Relaxed structures from a DFT study of AlCl3 adsorbed on Al-terminated Al3Ti(110) precovered with 15.0 F per nm²

They can include metastable forms and reference structures, such as a clean host or a free molecule. Learned potentials proposed many of the starting structures, and made any amorphous part.

A slab (Al67Cl3F21Ti18), relaxed in rev-vdW-DF2 with the first 48 atoms held:
109
Lattice="10.842 0 0 -2.7105 12.9145 0 0 0 27.5" pbc="T T F"
Al 1.355 2.152 6
Al 4.066 2.152 6
Al 6.776 2.152 6
Al 9.487 2.152 6
Al -1.355 6.457 6
Al 1.355 6.457 6
Al 4.066 6.457 6
Al 6.776 6.457 6
Al -1.355 10.762 6
Al 1.355 10.762 6
Al 4.066 10.762 6
Al 6.776 10.762 6
Al 0 0 7.355
Ti 2.711 0 7.355
Al 5.421 0 7.355
Ti 8.132 0 7.355
Ti 0 4.305 7.355
Al 2.71 4.305 7.355
Ti 5.421 4.305 7.355
Al 8.132 4.305 7.355
Al 0 8.61 7.355
Ti 2.711 8.61 7.355
Al 5.421 8.61 7.355
Ti 8.131 8.61 7.355
Al 1.355 2.152 8.71
Al 4.066 2.152 8.71
Al 6.776 2.152 8.71
Al 9.487 2.152 8.71
Al -1.355 6.457 8.71
Al 1.355 6.457 8.71
Al 4.066 6.457 8.71
Al 6.776 6.457 8.71
Al -1.355 10.762 8.71
Al 1.355 10.762 8.71
Al 4.066 10.762 8.71
Al 6.776 10.762 8.71
Ti 0 0 10.066
Al 2.711 0 10.066
Ti 5.421 0 10.066
Al 8.132 0 10.066
Al 0 4.305 10.066
Ti 2.71 4.305 10.066
Al 5.421 4.305 10.066
Ti 8.132 4.305 10.066
Ti 0 8.61 10.066
Al 2.711 8.61 10.066
Ti 5.421 8.61 10.066
Al 8.131 8.61 10.066
Al 4.063 2.13 11.435
Al 6.75 2.117 11.403
Al 4.056 6.454 11.398
Al 1.329 10.748 11.438
Al -1.358 10.759 11.391
Al 4.062 10.752 11.365
Al 6.774 10.764 11.437
Al 1.326 2.154 11.52
Al 9.471 2.173 11.541
Al 6.777 6.449 11.46
Al -1.33 6.495 11.502
Al 1.362 6.44 11.566
Al 2.79 4.189 12.701
Ti 5.392 4.306 12.699
Al 7.969 4.266 12.72
Al 5.246 8.589 12.7
Al -0.007 8.693 12.723
Al 8.085 12.847 12.739
Ti 5.435 12.871 12.732
Ti 2.655 0.051 12.757
Ti 0.064 4.299 12.752
Ti 8.141 8.583 12.773
Ti 2.64 8.68 12.771
Al 2.83 12.792 12.789
F 6.509 8.692 13.976
Al 4.073 10.641 14.047
Al -1.479 10.788 14.036
F 1.534 12.64 14.039
Al 6.741 2.051 14.112
F 9.243 4.717 14.109
Al 3.888 6.548 14.091
Al 9.107 6.599 14.43
F 2.211 0.974 14.577
Al 1.489 2.578 14.578
F 0.674 4.163 14.746
Al 9.244 1.252 14.832
Al 1.415 7.317 14.773
F 8.715 8.241 14.908
Al 6.431 11.561 14.893
Al 4.456 3.363 15.001
Al 6.217 5.38 14.951
Al 1.577 10.024 15.008
F -0.135 10.665 15.241
F -0.163 6.551 15.307
F 8.015 10.783 15.306
F -0.02 1.926 15.397
F 5.394 1.874 15.405
F 5.188 6.804 15.417
F 8.064 2.441 15.485
F 2.593 6.148 15.47
F 7.784 5.991 15.6
F 5.192 10.475 15.602
F 2.842 3.086 15.752
F 1.287 8.563 16.098
F 6.637 12.873 16.139
F 5.392 4.359 16.268
F 2.182 11.073 16.325
Cl 3.051 0.262 17.68
Cl 6.625 0.129 17.921
Al 2.079 11.977 17.936
Cl 1.906 10.395 19.319

A slab (Al67Cl3F21Ti18), relaxed in rev-vdW-DF2 with the first 48 atoms held:
109
Lattice="10.842 0 0 -2.7105 12.9145 0 0 0 27.5" pbc="T T F"
Al 1.355 2.152 6
Al 4.066 2.152 6
Al 6.776 2.152 6
Al 9.487 2.152 6
Al -1.355 6.457 6
Al 1.355 6.457 6
Al 4.066 6.457 6
Al 6.776 6.457 6
Al -1.355 10.762 6
Al 1.355 10.762 6
Al 4.066 10.762 6
Al 6.776 10.762 6
Al 0 0 7.355
Ti 2.711 0 7.355
Al 5.421 0 7.355
Ti 8.132 0 7.355
Ti 0 4.305 7.355
Al 2.71 4.305 7.355
Ti 5.421 4.305 7.355
Al 8.132 4.305 7.355
Al 0 8.61 7.355
Ti 2.711 8.61 7.355
Al 5.421 8.61 7.355
Ti 8.131 8.61 7.355
Al 1.355 2.152 8.71
Al 4.066 2.152 8.71
Al 6.776 2.152 8.71
Al 9.487 2.152 8.71
Al -1.355 6.457 8.71
Al 1.355 6.457 8.71
Al 4.066 6.457 8.71
Al 6.776 6.457 8.71
Al -1.355 10.762 8.71
Al 1.355 10.762 8.71
Al 4.066 10.762 8.71
Al 6.776 10.762 8.71
Ti 0 0 10.066
Al 2.711 0 10.066
Ti 5.421 0 10.066
Al 8.132 0 10.066
Al 0 4.305 10.066
Ti 2.71 4.305 10.066
Al 5.421 4.305 10.066
Ti 8.132 4.305 10.066
Ti 0 8.61 10.066
Al 2.711 8.61 10.066
Ti 5.421 8.61 10.066
Al 8.131 8.61 10.066
Al 4.057 2.149 11.399
Al 6.8 2.13 11.385
Al 1.357 6.457 11.391
Al -1.343 10.756 11.44
Al 1.354 10.776 11.419
Al 9.546 2.118 11.531
Al 1.374 2.213 11.47
Al 4.054 6.394 11.484
Al 9.476 6.45 11.471
Al 4.06 10.766 11.522
Al 6.762 10.753 11.528
Al 6.782 6.423 11.561
Ti 5.487 4.18 12.648
Al -2.625 12.811 12.644
Ti 2.691 0.009 12.725
Ti 8.165 0.001 12.716
Ti 0.021 4.351 12.715
Al 5.323 8.444 12.715
Ti 2.708 8.613 12.74
Ti 8.107 8.623 12.691
Al 5.289 0.076 12.794
Al 8.183 4.065 12.813
Al 2.762 4.367 12.812
Al 0.101 8.661 12.792
F 6.597 0.249 14.033
Al 1.32 1.951 14.146
Al 1.345 6.488 14.123
F -1.214 8.629 14.053
Al 4.055 2.233 14.2
Al 1.259 10.868 14.175
Al 6.748 10.909 14.391
F 7.158 9.152 14.496
Al 6.381 5.695 14.604
Al 9.535 5.761 14.611
F 6.203 12.612 14.619
Al 3.694 9.927 14.843
Al 6.544 3.045 14.862
F 0.422 3.572 14.926
Al 3.717 7.314 14.887
Al -1.02 12.034 15.012
F 7.962 6.538 15.084
F -0.215 1.412 15.24
F 2.62 2.405 15.406
F 5.284 10.524 15.421
F 8.23 11.22 15.386
F -0.026 6.702 15.46
F 2.593 11.148 15.539
F 2.549 6.154 15.606
F 5.266 6.7 15.609
F 0.028 10.685 15.625
F 5.294 2.019 15.664
F 8.12 2.343 15.661
Al 9.809 2.905 15.8
F 6.595 4.462 16.026
F 9.373 4.602 16.111
F 3.683 8.644 16.166
F -1.188 12.891 16.697
Cl -0.257 2.542 17.895
Al 0.57 0.385 18.136
Cl 6.993 12.086 18.206
Cl 1.896 0.557 19.738

A slab (Al67Cl3F21Ti18), relaxed in rev-vdW-DF2 with the first 48 atoms held:
109
Lattice="10.842 0 0 -2.7105 12.9145 0 0 0 27.5" pbc="T T F"
Al 1.355 2.152 6
Al 4.066 2.152 6
Al 6.776 2.152 6
Al 9.487 2.152 6
Al -1.355 6.457 6
Al 1.355 6.457 6
Al 4.066 6.457 6
Al 6.776 6.457 6
Al -1.355 10.762 6
Al 1.355 10.762 6
Al 4.066 10.762 6
Al 6.776 10.762 6
Al 0 0 7.355
Ti 2.711 0 7.355
Al 5.421 0 7.355
Ti 8.132 0 7.355
Ti 0 4.305 7.355
Al 2.71 4.305 7.355
Ti 5.421 4.305 7.355
Al 8.132 4.305 7.355
Al 0 8.61 7.355
Ti 2.711 8.61 7.355
Al 5.421 8.61 7.355
Ti 8.131 8.61 7.355
Al 1.355 2.152 8.71
Al 4.066 2.152 8.71
Al 6.776 2.152 8.71
Al 9.487 2.152 8.71
Al -1.355 6.457 8.71
Al 1.355 6.457 8.71
Al 4.066 6.457 8.71
Al 6.776 6.457 8.71
Al -1.355 10.762 8.71
Al 1.355 10.762 8.71
Al 4.066 10.762 8.71
Al 6.776 10.762 8.71
Ti 0 0 10.066
Al 2.711 0 10.066
Ti 5.421 0 10.066
Al 8.132 0 10.066
Al 0 4.305 10.066
Ti 2.71 4.305 10.066
Al 5.421 4.305 10.066
Ti 8.132 4.305 10.066
Ti 0 8.61 10.066
Al 2.711 8.61 10.066
Ti 5.421 8.61 10.066
Al 8.131 8.61 10.066
Al 4.082 2.146 11.364
Al 6.794 2.13 11.411
Al 1.4 2.205 11.425
Al 1.347 6.467 11.398
Al 9.462 6.451 11.449
Al 1.343 10.776 11.415
Al 9.502 2.141 11.499
Al 4.047 6.407 11.49
Al 6.761 6.447 11.545
Al -1.365 10.794 11.488
Al 4.051 10.764 11.479
Al 6.773 10.777 11.545
Ti 5.467 4.212 12.635
Ti 8.15 0.005 12.691
Al 0.086 0.197 12.723
Ti -0.002 4.352 12.692
Al 5.303 8.511 12.708
Ti 8.102 8.619 12.661
Ti 2.673 0.073 12.775
Al 5.29 0.053 12.783
Al 8.151 4.173 12.767
Al 2.77 4.401 12.832
Al 0.082 8.634 12.8
Ti 2.698 8.624 12.751
F 6.603 0.097 14.036
Al 3.939 2.187 14.035
F -1.264 8.569 14.049
Al 1.329 6.475 14.161
Al 1.304 10.838 14.167
Al 6.698 10.767 14.322
F 0.595 3.192 14.445
F 6.971 8.946 14.438
F 6.359 12.533 14.523
Al 6.459 5.634 14.646
Al 9.65 5.642 14.748
Al 9.559 2.792 14.767
Al 6.385 2.991 14.837
Al 3.761 7.266 14.879
Al 3.675 9.886 14.899
Al -1.094 11.719 14.873
Al 1.447 1.561 15.128
F 8.059 6.395 15.178
F 7.928 2.181 15.349
F 8.185 10.943 15.338
F 5.268 10.538 15.422
F -0.003 6.694 15.55
F 0.029 10.496 15.547
F 5.107 1.977 15.568
F 2.564 6.138 15.574
F 5.334 6.688 15.571
F 2.569 11.101 15.587
F 10.455 1.54 15.677
F 9.531 4.225 15.91
F 6.628 4.372 16.002
F 1.566 0.023 16.181
F 3.727 8.586 16.173
F 2.062 2.575 16.463
Cl 4.139 4.343 17.91
Al 2.34 3.241 18.17
Cl 0.617 4.442 18.447
Cl 2.489 1.48 19.319

A slab (Al67Cl3F21Ti18), relaxed in rev-vdW-DF2 with the first 48 atoms held:
109
Lattice="10.842 0 0 -2.7105 12.9145 0 0 0 27.5" pbc="T T F"
Al 1.355 2.152 6
Al 4.066 2.152 6
Al 6.776 2.152 6
Al 9.487 2.152 6
Al -1.355 6.457 6
Al 1.355 6.457 6
Al 4.066 6.457 6
Al 6.776 6.457 6
Al -1.355 10.762 6
Al 1.355 10.762 6
Al 4.066 10.762 6
Al 6.776 10.762 6
Al 0 0 7.355
Ti 2.711 0 7.355
Al 5.421 0 7.355
Ti 8.132 0 7.355
Ti 0 4.305 7.355
Al 2.71 4.305 7.355
Ti 5.421 4.305 7.355
Al 8.132 4.305 7.355
Al 0 8.61 7.355
Ti 2.711 8.61 7.355
Al 5.421 8.61 7.355
Ti 8.131 8.61 7.355
Al 1.355 2.152 8.71
Al 4.066 2.152 8.71
Al 6.776 2.152 8.71
Al 9.487 2.152 8.71
Al -1.355 6.457 8.71
Al 1.355 6.457 8.71
Al 4.066 6.457 8.71
Al 6.776 6.457 8.71
Al -1.355 10.762 8.71
Al 1.355 10.762 8.71
Al 4.066 10.762 8.71
Al 6.776 10.762 8.71
Ti 0 0 10.066
Al 2.711 0 10.066
Ti 5.421 0 10.066
Al 8.132 0 10.066
Al 0 4.305 10.066
Ti 2.71 4.305 10.066
Al 5.421 4.305 10.066
Ti 8.132 4.305 10.066
Ti 0 8.61 10.066
Al 2.711 8.61 10.066
Ti 5.421 8.61 10.066
Al 8.131 8.61 10.066
Al 6.793 2.142 11.435
Al 1.402 2.207 11.439
Al 4.078 2.16 11.408
Al 1.358 6.472 11.397
Al 6.771 6.473 11.443
Al 1.351 10.78 11.417
Al 9.512 2.137 11.513
Al 4.073 6.431 11.504
Al 9.467 6.452 11.453
Al -1.364 10.777 11.479
Al 4.06 10.759 11.469
Al 6.766 10.743 11.556
Ti 5.467 4.218 12.643
Ti 2.68 0.038 12.741
Ti 8.134 0.003 12.659
Al 0.093 0.133 12.708
Ti -0.006 4.365 12.687
Al 5.353 8.545 12.711
Ti 2.722 8.621 12.74
Al 5.296 0.08 12.818
Al 8.153 4.174 12.767
Al 2.779 4.41 12.796
Al 0.125 8.643 12.774
Ti 8.073 8.618 12.758
F 6.64 0.03 14.04
F -1.175 8.573 14.031
Al 6.572 6.174 14.087
Al 3.969 2.238 14.194
Al 1.364 6.483 14.158
Al 1.364 10.798 14.173
Al 6.849 10.684 14.406
F 6.483 12.477 14.401
F 0.621 3.22 14.459
F 7.299 8.979 14.721
Al 9.58 2.844 14.771
Al -1.164 5.654 14.764
Al 1.404 1.516 14.911
Al 6.414 3.201 14.916
Al 3.804 7.248 14.867
Al 3.766 9.87 14.877
Al -0.992 11.767 14.929
F 8.087 6.402 15.132
F 7.957 2.258 15.296
F 5.407 6.621 15.417
F 5.35 10.541 15.414
F 5.261 1.957 15.534
F 8.275 11.088 15.462
F 10.481 1.553 15.639
F 2.733 2.499 15.609
F 2.607 6.125 15.566
F 0.044 6.693 15.559
F 0.11 10.531 15.596
F 2.646 11.066 15.577
F 9.59 4.251 15.956
F 1.66 0.162 16.171
F 3.836 8.562 16.152
F 6.593 4.168 16.399
Al 6.326 4.542 18.197
Cl 4.225 4.838 18.215
Cl 7.506 6.29 18.416
Cl 7.06 2.772 19.086

A slab (Al67Cl3F21Ti18), relaxed in rev-vdW-DF2 with the first 48 atoms held:
109
Lattice="10.842 0 0 -2.7105 12.9145 0 0 0 27.5" pbc="T T F"
Al 1.355 2.152 6
Al 4.066 2.152 6
Al 6.776 2.152 6
Al 9.487 2.152 6
Al -1.355 6.457 6
Al 1.355 6.457 6
Al 4.066 6.457 6
Al 6.776 6.457 6
Al -1.355 10.762 6
Al 1.355 10.762 6
Al 4.066 10.762 6
Al 6.776 10.762 6
Al 0 0 7.355
Ti 2.711 0 7.355
Al 5.421 0 7.355
Ti 8.132 0 7.355
Ti 0 4.305 7.355
Al 2.71 4.305 7.355
Ti 5.421 4.305 7.355
Al 8.132 4.305 7.355
Al 0 8.61 7.355
Ti 2.711 8.61 7.355
Al 5.421 8.61 7.355
Ti 8.131 8.61 7.355
Al 1.355 2.152 8.71
Al 4.066 2.152 8.71
Al 6.776 2.152 8.71
Al 9.487 2.152 8.71
Al -1.355 6.457 8.71
Al 1.355 6.457 8.71
Al 4.066 6.457 8.71
Al 6.776 6.457 8.71
Al -1.355 10.762 8.71
Al 1.355 10.762 8.71
Al 4.066 10.762 8.71
Al 6.776 10.762 8.71
Ti 0 0 10.066
Al 2.711 0 10.066
Ti 5.421 0 10.066
Al 8.132 0 10.066
Al 0 4.305 10.066
Ti 2.71 4.305 10.066
Al 5.421 4.305 10.066
Ti 8.132 4.305 10.066
Ti 0 8.61 10.066
Al 2.711 8.61 10.066
Ti 5.421 8.61 10.066
Al 8.131 8.61 10.066
Al 6.786 2.135 11.392
Al 1.387 2.177 11.444
Al 4.056 2.151 11.405
Al 1.339 6.475 11.396
Al -1.369 10.78 11.447
Al 1.348 10.778 11.355
Al 9.514 2.121 11.507
Al 4.045 6.413 11.49
Al 6.758 6.444 11.55
Al 9.46 6.461 11.479
Al 4.047 10.775 11.508
Al 6.767 10.791 11.522
Ti 5.456 4.201 12.638
Ti 8.113 8.626 12.63
Ti 8.145 0.019 12.718
Al 0.069 0.053 12.713
Ti -0.009 4.349 12.676
Al 5.304 8.518 12.74
Al 5.277 0.113 12.77
Al 8.141 4.136 12.768
Al 2.764 4.41 12.807
Ti 2.692 8.627 12.761
Al 0.071 8.701 12.843
Ti -0.047 12.889 12.782
F 6.567 0.199 14.032
Al 1.373 10.902 13.997
Al 1.33 6.47 14.147
F -1.309 8.686 14.082
Al 3.862 2.201 14.202
F 6.75 9 14.266
Al 6.569 10.885 14.326
F 0.555 3.149 14.398
Al 6.418 5.617 14.643
F 6.219 12.62 14.626
Al 9.633 5.657 14.71
Al 9.543 2.824 14.793
Al 6.4 2.98 14.816
Al 1.321 1.411 14.925
Al 3.743 7.261 14.878
Al 3.578 9.864 14.984
Al -1.044 11.551 15.035
F 8.027 6.374 15.122
F 8.08 10.957 15.275
F 7.937 2.227 15.418
F 5.168 10.565 15.446
F -0.014 6.711 15.5
F 5.166 1.955 15.592
F 2.624 2.427 15.639
F 2.57 6.104 15.575
F 5.31 6.676 15.58
F 2.419 11.057 15.627
F 10.45 1.571 15.711
F 9.58 4.265 15.932
F 6.551 4.367 16.018
F 1.519 0.049 16.151
F 3.712 8.549 16.209
F -0.472 10.401 16.286
Cl 8.333 8.418 17.525
Al -0.756 9.567 17.918
Cl 1.034 8.457 18.13
Cl -1.044 11.205 19.215

A slab (Al66F21Ti18), relaxed in rev-vdW-DF2 with the first 48 atoms held:
105
Lattice="10.842 0 0 -2.7105 12.9145 0 0 0 27.5" pbc="T T F"
Al 1.355 2.152 6
Al 4.066 2.152 6
Al 6.776 2.152 6
Al 9.487 2.152 6
Al -1.355 6.457 6
Al 1.355 6.457 6
Al 4.066 6.457 6
Al 6.776 6.457 6
Al -1.355 10.762 6
Al 1.355 10.762 6
Al 4.066 10.762 6
Al 6.776 10.762 6
Al 0 0 7.355
Ti 2.711 0 7.355
Al 5.421 0 7.355
Ti 8.132 0 7.355
Ti 0 4.305 7.355
Al 2.71 4.305 7.355
Ti 5.421 4.305 7.355
Al 8.132 4.305 7.355
Al 0 8.61 7.355
Ti 2.711 8.61 7.355
Al 5.421 8.61 7.355
Ti 8.131 8.61 7.355
Al 1.355 2.152 8.71
Al 4.066 2.152 8.71
Al 6.776 2.152 8.71
Al 9.487 2.152 8.71
Al -1.355 6.457 8.71
Al 1.355 6.457 8.71
Al 4.066 6.457 8.71
Al 6.776 6.457 8.71
Al -1.355 10.762 8.71
Al 1.355 10.762 8.71
Al 4.066 10.762 8.71
Al 6.776 10.762 8.71
Ti 0 0 10.066
Al 2.711 0 10.066
Ti 5.421 0 10.066
Al 8.132 0 10.066
Al 0 4.305 10.066
Ti 2.71 4.305 10.066
Al 5.421 4.305 10.066
Ti 8.132 4.305 10.066
Ti 0 8.61 10.066
Al 2.711 8.61 10.066
Ti 5.421 8.61 10.066
Al 8.131 8.61 10.066
Al 4.066 2.135 11.421
Al 6.761 2.125 11.393
Al 4.063 6.457 11.392
Al -1.358 10.76 11.381
Al 4.052 10.76 11.406
Al 6.777 10.77 11.435
Al 1.334 2.153 11.538
Al 9.48 2.173 11.537
Al 1.359 6.428 11.545
Al -1.338 6.485 11.496
Al 6.776 6.456 11.471
Al 1.328 10.751 11.46
Al 2.805 4.199 12.695
Ti 0.066 4.301 12.739
Ti 5.408 4.295 12.703
Al 7.99 4.264 12.719
Ti 2.637 8.631 12.718
Al 5.234 8.631 12.726
Al -0.016 8.651 12.71
Al 8.097 12.849 12.732
Ti 5.445 12.877 12.731
Ti 2.66 0.062 12.768
Ti 8.148 8.589 12.781
Al 2.848 12.858 12.752
F 6.517 8.723 13.983
Al -1.4 10.783 14.018
F 1.566 12.744 14.006
Al 6.751 2.071 14.108
F 9.273 4.707 14.123
Al 3.92 6.548 14.079
Al 4.021 10.708 14.208
Al 9.125 6.59 14.427
Al 1.499 2.511 14.533
F 2.187 0.89 14.665
F 0.73 4.127 14.717
Al 1.437 7.291 14.747
Al 9.243 1.249 14.815
Al 1.53 9.928 14.808
Al 6.504 11.549 14.825
Al 6.231 5.374 14.94
F 8.708 8.214 14.934
Al 4.474 3.351 14.98
F -0.14 6.537 15.314
F -0.04 10.749 15.268
F 8.101 10.814 15.3
F -0.025 1.922 15.397
F 5.216 6.808 15.417
F 5.429 1.88 15.458
F 8.073 2.421 15.518
F 2.622 6.16 15.486
F 7.8 5.963 15.607
F 5.316 10.458 15.607
F 2.738 10.97 15.626
F 2.865 3.025 15.732
F 1.291 8.592 16.062
F 6.627 12.854 16.124
F 5.386 4.365 16.267
